Computed values

With r2SCAN+rVV10, we obtain for C3O6N8 in P21212 a shear modulus G of 7 GPa and a Young's modulus of 19 GPa.